Crystal & System & Theory & Remark & Thermodynamically stable charge state for all Fermi levels in the gap of amorphous In3GaZn2O8 [e] \\
\hline
Al substituting for In near the a-HfO2/a-In3GaZn2O8 interface & 3.3 Å into the amorphous In3GaZn2O8 from interface 1 & TASK & one site in one model; shallow levels aren't counted & 0.00 \\
near-interfacial V_O defect containing 2 added F atoms, a-Al2O3 on a-In3GaZn2O8 & 2.6 Å into the amorphous In3GaZn2O8 from interface 1 & HISS & one site in one model; shallow levels aren't counted & 0.00 \\